Computed values

| crystal | symmetry | system | theory | remark | result |
|---|---|---|---|---|---|
| zabuyelite (dilithium carbonate) | #15 | mobile holes (h⁺) | HSE06 + SOC | The holes are so heavy that they may hop rather than move in bands, which the calculation assumes | Seebeck coefficient at 300 K (doping 1e+18 per cm³) 821 μV/K; Seebeck coefficient at 300 K (doping 1e+19 per cm³) 623 μV/K; Seebeck coefficient at 300 K (doping 1e+20 per cm³) 424 μV/K; Seebeck coefficient at 300 K (doping 1e+21 per cm³) 226 μV/K |
| Ca1 F12 Nb2 | #5 | electron carriers | HSE06 + SOC | The electrons are so heavy that they may hop rather than move in bands, which the calculation assumes | Seebeck coefficient at 300 K (doping 1e+18 per cm³) -790 μV/K; Seebeck coefficient at 300 K (doping 1e+19 per cm³) -592 μV/K; Seebeck coefficient at 300 K (doping 1e+20 per cm³) -393 μV/K; Seebeck coefficient at 300 K (doping 1e+21 per cm³) -192 μV/K |
| Cu1 S3 Sc1 Sr1 | #63 | mobile holes (h⁺) | r2SCAN + SOC | The undoped crystal's own electrons and holes change the coefficient by 10 μV/K or more up to 10¹⁸ per cm³ at 900 K, and the second set's often at heavier doping and lower temperature too. Those values hang on the gap, and on giving electrons and holes the same relaxation time. r2SCAN usually makes a gap too narrow. HSE06 gives these bands a gap of 1.88 eV | Seebeck coefficient at 300 K (doping 1e+18 per cm³) 493 μV/K; Seebeck coefficient at 300 K (doping 1e+19 per cm³) 299 μV/K; Seebeck coefficient at 300 K (doping 1e+20 per cm³) 139 μV/K; Seebeck coefficient at 300 K (doping 1e+21 per cm³) 59 μV/K |
| Ba3Hf2S7 | I4/mmm | electrons | HSE06 + SOC | - | Seebeck coefficient at 300 K (doping 1e+18 per cm³) -414 μV/K; Seebeck coefficient at 300 K (doping 1e+19 per cm³) -219 μV/K; Seebeck coefficient at 300 K (doping 1e+20 per cm³) -75 μV/K |
| Ge4 S1 Te3 | #13 | mobile holes (h⁺) | HSE06 + SOC | - | Seebeck coefficient at 300 K (doping 1e+18 per cm³) 326 μV/K; Seebeck coefficient at 300 K (doping 1e+19 per cm³) 161 μV/K; Seebeck coefficient at 300 K (doping 1e+20 per cm³) 111 μV/K; Seebeck coefficient at 300 K (doping 1e+21 per cm³) 39 μV/K |
| elemental selenium | #20 | electron carriers | r2SCAN + SOC | - | Seebeck coefficient at 300 K (doping 1e+18 per cm³) -588 μV/K; Seebeck coefficient at 300 K (doping 1e+19 per cm³) -393 μV/K; Seebeck coefficient at 300 K (doping 1e+20 per cm³) -220 μV/K; Seebeck coefficient at 300 K (doping 1e+21 per cm³) -88 μV/K |
| Al1 Ga2 In1 O6 | #15 | mobile holes (h⁺) | HSE06 + SOC | - | Seebeck coefficient at 300 K (doping 1e+18 per cm³) 693 μV/K; Seebeck coefficient at 300 K (doping 1e+19 per cm³) 495 μV/K; Seebeck coefficient at 300 K (doping 1e+20 per cm³) 297 μV/K; Seebeck coefficient at 300 K (doping 1e+21 per cm³) 109 μV/K |
| Ba1 O6 Sb1 Ta1 | #163 | mobile holes (h⁺) | r2SCAN + SOC | - | Seebeck coefficient at 300 K (doping 1e+18 per cm³) 626 μV/K; Seebeck coefficient at 300 K (doping 1e+19 per cm³) 430 μV/K; Seebeck coefficient at 300 K (doping 1e+20 per cm³) 251 μV/K; Seebeck coefficient at 300 K (doping 1e+21 per cm³) 113 μV/K |
| K3B6O10Cl | R3m | electrons | r2SCAN + SOC | - | Seebeck coefficient at 300 K (doping 1e+18 per cm³) -415 μV/K; Seebeck coefficient at 300 K (doping 1e+19 per cm³) -223 μV/K; Seebeck coefficient at 300 K (doping 1e+20 per cm³) -74 μV/K |
| half-Heusler LiGaSi | - | electron carriers | r2SCAN + SOC | The undoped crystal's own electrons and holes change the coefficient by 10 μV/K or more up to 10¹⁹ per cm³ at 600 K and up to 10²⁰ at 900 K, and the second set's often at heavier doping and lower temperature too. Those values, of which some even have their sign reversed, hang on the gap, and on giving electrons and holes the same relaxation time. r2SCAN usually makes a gap too narrow. HSE06 gives these bands a gap of 0.54 eV | Seebeck coefficient at 300 K (doping 1e+18 per cm³) -479 μV/K; Seebeck coefficient at 300 K (doping 1e+19 per cm³) -290 μV/K; Seebeck coefficient at 300 K (doping 1e+20 per cm³) -118 μV/K; Seebeck coefficient at 300 K (doping 1e+21 per cm³) -39 μV/K |
| YTeO3(NO3) | Cmce | electrons | r2SCAN + SOC | The electrons are so heavy that they may hop rather than move in bands, which the calculation assumes | Seebeck coefficient at 300 K (doping 1e+18 per cm³) -742 μV/K; Seebeck coefficient at 300 K (doping 1e+19 per cm³) -544 μV/K; Seebeck coefficient at 300 K (doping 1e+20 per cm³) -347 μV/K; Seebeck coefficient at 300 K (doping 1e+21 per cm³) -156 μV/K |
| monoclinic zirconium(IV) oxide | - | mobile holes (h⁺) | r2SCAN + SOC | - | Seebeck coefficient at 300 K (doping 1e+18 per cm³) 687 μV/K; Seebeck coefficient at 300 K (doping 1e+19 per cm³) 489 μV/K; Seebeck coefficient at 300 K (doping 1e+20 per cm³) 293 μV/K; Seebeck coefficient at 300 K (doping 1e+21 per cm³) 106 μV/K |
| F6 Sn2 Sr1 | #15 | mobile holes (h⁺) | HSE06 + SOC | - | Seebeck coefficient at 300 K (doping 1e+18 per cm³) 697 μV/K; Seebeck coefficient at 300 K (doping 1e+19 per cm³) 499 μV/K; Seebeck coefficient at 300 K (doping 1e+20 per cm³) 302 μV/K; Seebeck coefficient at 300 K (doping 1e+21 per cm³) 115 μV/K |
| beta-dizirconium oxide phosphate | - | mobile holes (h⁺) | r2SCAN + SOC | - | Seebeck coefficient at 300 K (doping 1e+18 per cm³) 700 μV/K; Seebeck coefficient at 300 K (doping 1e+19 per cm³) 502 μV/K; Seebeck coefficient at 300 K (doping 1e+20 per cm³) 306 μV/K; Seebeck coefficient at 300 K (doping 1e+21 per cm³) 131 μV/K |
| O6 Sc1 Ta1 Zr1 | #102 | mobile holes (h⁺) | HSE06 + SOC | - | Seebeck coefficient at 300 K (doping 1e+18 per cm³) 575 μV/K; Seebeck coefficient at 300 K (doping 1e+19 per cm³) 378 μV/K; Seebeck coefficient at 300 K (doping 1e+20 per cm³) 189 μV/K; Seebeck coefficient at 300 K (doping 1e+21 per cm³) 53 μV/K |
| Cu2 Ga1 In1 S4 | #82 | electron carriers | HSE06 + SOC | - | Seebeck coefficient at 300 K (doping 1e+18 per cm³) -274 μV/K; Seebeck coefficient at 300 K (doping 1e+19 per cm³) -108 μV/K; Seebeck coefficient at 300 K (doping 1e+20 per cm³) -29 μV/K |
| Ce1 Hf3 O8 | #2 | mobile holes (h⁺) | r2SCAN + SOC | - | Seebeck coefficient at 300 K (doping 1e+18 per cm³) 719 μV/K; Seebeck coefficient at 300 K (doping 1e+19 per cm³) 521 μV/K; Seebeck coefficient at 300 K (doping 1e+20 per cm³) 324 μV/K; Seebeck coefficient at 300 K (doping 1e+21 per cm³) 135 μV/K |
| tetragonal CsAuI3 perovskite | #139 | electron carriers | r2SCAN + SOC | The undoped crystal's own electrons and holes change the coefficient by 10 μV/K or more up to 10¹⁸ per cm³ at 600 K and up to 10¹⁹ at 900 K, and the second set's often at heavier doping and lower temperature too. Those values hang on the gap, and on giving electrons and holes the same relaxation time. r2SCAN usually makes a gap too narrow. HSE06 gives these bands a gap of 0.73 eV | Seebeck coefficient at 300 K (doping 1e+18 per cm³) -499 μV/K; Seebeck coefficient at 300 K (doping 1e+19 per cm³) -301 μV/K; Seebeck coefficient at 300 K (doping 1e+20 per cm³) -113 μV/K; Seebeck coefficient at 300 K (doping 1e+21 per cm³) -24 μV/K |
| calcium dioxide | #15 | mobile holes (h⁺) | HSE06 + SOC | - | Seebeck coefficient at 300 K (doping 1e+18 per cm³) 556 μV/K; Seebeck coefficient at 300 K (doping 1e+19 per cm³) 359 μV/K; Seebeck coefficient at 300 K (doping 1e+20 per cm³) 173 μV/K; Seebeck coefficient at 300 K (doping 1e+21 per cm³) 52 μV/K |
| bismuth indate | #62 | mobile holes (h⁺) | HSE06 + SOC | - | Seebeck coefficient at 300 K (doping 1e+18 per cm³) 683 μV/K; Seebeck coefficient at 300 K (doping 1e+19 per cm³) 485 μV/K; Seebeck coefficient at 300 K (doping 1e+20 per cm³) 290 μV/K; Seebeck coefficient at 300 K (doping 1e+21 per cm³) 118 μV/K |
| As3 In1 O9 | #9 | electron carriers | r2SCAN + SOC | - | Seebeck coefficient at 300 K (doping 1e+18 per cm³) -398 μV/K; Seebeck coefficient at 300 K (doping 1e+19 per cm³) -208 μV/K; Seebeck coefficient at 300 K (doping 1e+20 per cm³) -66 μV/K |
| Cl1 Cs1 F3 Sb1 | #121 | electron carriers | r2SCAN + SOC | - | Seebeck coefficient at 300 K (doping 1e+18 per cm³) -668 μV/K; Seebeck coefficient at 300 K (doping 1e+19 per cm³) -470 μV/K; Seebeck coefficient at 300 K (doping 1e+20 per cm³) -274 μV/K; Seebeck coefficient at 300 K (doping 1e+21 per cm³) -88 μV/K |
| AgZnInTe3 | Cm | holes | r2SCAN + SOC | The undoped crystal's own electrons and holes change the coefficient by 10 μV/K or more up to 10¹⁸ per cm³ at 600 K and up to 10¹⁹ at 900 K, and the second set's often at heavier doping and lower temperature too. Those values hang on the gap, and on giving electrons and holes the same relaxation time. r2SCAN usually makes a gap too narrow. HSE06 gives these bands a gap of 0.87 eV | Seebeck coefficient at 300 K (doping 1e+18 per cm³) 406 μV/K; Seebeck coefficient at 300 K (doping 1e+19 per cm³) 228 μV/K; Seebeck coefficient at 300 K (doping 1e+20 per cm³) 107 μV/K; Seebeck coefficient at 300 K (doping 1e+21 per cm³) 26 μV/K |
| barium molybdate(VI) | #141 | mobile holes (h⁺) | HSE06 + SOC | - | Seebeck coefficient at 300 K (doping 1e+18 per cm³) 781 μV/K; Seebeck coefficient at 300 K (doping 1e+19 per cm³) 583 μV/K; Seebeck coefficient at 300 K (doping 1e+20 per cm³) 385 μV/K; Seebeck coefficient at 300 K (doping 1e+21 per cm³) 192 μV/K |
| cubic perovskite barium zirconium oxide | - | electron carriers | r2SCAN + SOC | - | Seebeck coefficient at 300 K (doping 1e+18 per cm³) -522 μV/K; Seebeck coefficient at 300 K (doping 1e+19 per cm³) -327 μV/K; Seebeck coefficient at 300 K (doping 1e+20 per cm³) -156 μV/K; Seebeck coefficient at 300 K (doping 1e+21 per cm³) -51 μV/K |
| osmium digermanide | #12 | mobile holes (h⁺) | r2SCAN + SOC | The undoped crystal's own electrons and holes change the coefficient by 10 μV/K or more up to 10²⁰ per cm³ at 300 K, up to 10²⁰ at 600 K and up to 10²¹ at 900 K, and the second set's often at heavier doping and lower temperature too. Those values hang on the overlap, and on giving electrons and holes the same relaxation time. HSE06 gives these bands a gap of 0.22 eV | Seebeck coefficient at 300 K (doping 1e+18 per cm³) 39 μV/K; Seebeck coefficient at 300 K (doping 1e+19 per cm³) 43 μV/K; Seebeck coefficient at 300 K (doping 1e+20 per cm³) 74 μV/K; Seebeck coefficient at 300 K (doping 1e+21 per cm³) 49 μV/K |
| hafnium(IV) sulfide | #166 | electron carriers | r2SCAN + SOC | The undoped crystal's own electrons and holes change the coefficient by 10 μV/K or more up to 10¹⁸ per cm³ at 900 K, and the second set's often at heavier doping and lower temperature too. Those values hang on the gap, and on giving electrons and holes the same relaxation time. r2SCAN usually makes a gap too narrow. HSE06 gives these bands a gap of 1.80 eV | Seebeck coefficient at 300 K (doping 1e+18 per cm³) -572 μV/K; Seebeck coefficient at 300 K (doping 1e+19 per cm³) -375 μV/K; Seebeck coefficient at 300 K (doping 1e+20 per cm³) -189 μV/K; Seebeck coefficient at 300 K (doping 1e+21 per cm³) -52 μV/K |
| MgCd4Te5 | R3m | electrons | HSE06 + SOC | - | Seebeck coefficient at 300 K (doping 1e+18 per cm³) -222 μV/K; Seebeck coefficient at 300 K (doping 1e+19 per cm³) -76 μV/K; Seebeck coefficient at 300 K (doping 1e+20 per cm³) -17 μV/K |
| Bi1 In3 S6 | #11 | electron carriers | r2SCAN + SOC | - | Seebeck coefficient at 300 K (doping 1e+18 per cm³) -560 μV/K; Seebeck coefficient at 300 K (doping 1e+19 per cm³) -362 μV/K; Seebeck coefficient at 300 K (doping 1e+20 per cm³) -168 μV/K; Seebeck coefficient at 300 K (doping 1e+21 per cm³) -29 μV/K |
| potassium octahydridotriborate | #11 | electron carriers | r2SCAN + SOC | - | Seebeck coefficient at 300 K (doping 1e+18 per cm³) -684 μV/K; Seebeck coefficient at 300 K (doping 1e+19 per cm³) -486 μV/K; Seebeck coefficient at 300 K (doping 1e+20 per cm³) -294 μV/K; Seebeck coefficient at 300 K (doping 1e+21 per cm³) -126 μV/K |
| 1:2 ordered perovskite barium calcium tantalate | - | mobile holes (h⁺) | r2SCAN + SOC | - | Seebeck coefficient at 300 K (doping 1e+18 per cm³) 752 μV/K; Seebeck coefficient at 300 K (doping 1e+19 per cm³) 554 μV/K; Seebeck coefficient at 300 K (doping 1e+20 per cm³) 357 μV/K; Seebeck coefficient at 300 K (doping 1e+21 per cm³) 168 μV/K |
| Li1 O6 Sb1 Sr3 | #167 | electron carriers | HSE06 + SOC | - | Seebeck coefficient at 300 K (doping 1e+18 per cm³) -378 μV/K; Seebeck coefficient at 300 K (doping 1e+19 per cm³) -190 μV/K; Seebeck coefficient at 300 K (doping 1e+20 per cm³) -58 μV/K |